Simulation summary

Task: estimate the r²SCAN result for Pt2La4O (space group I4/mmm).
Answer: states at the Fermi level 0.69 per eV per atom

Task: estimate the r²SCAN result for PdIr3Y2Ge4 (space group P-4m2).
Answer: states at the Fermi level 0.44 per eV per atom

Q: What does r²SCAN give for Sn4Au2Cu (space group C2/m)?
A: The states at the Fermi level is 0.37 per eV per atom.

Q: What does r²SCAN give for Cu7Nb6 (space group R-3m)?
A: The states at the Fermi level is 0.73 per eV per atom.

Q: What does r²SCAN+rVV10 give for V2MnSe4S2 (space group R3m)?
A: The states at the Fermi level is 0.21 per eV per atom.

Q: What does r²SCAN give for In3MnY8 (space group P6_3mc)?
A: The states at the Fermi level is 0.48 per eV per atom.

Task: estimate the r²SCAN result for Rh2Sr2Si (space group C2/c).
Answer: states at the Fermi level 0.53 per eV per atom

Q: What does r²SCAN give for Al2Rh2Mg (space group P4/mbm)?
A: The states at the Fermi level is 0.28 per eV per atom.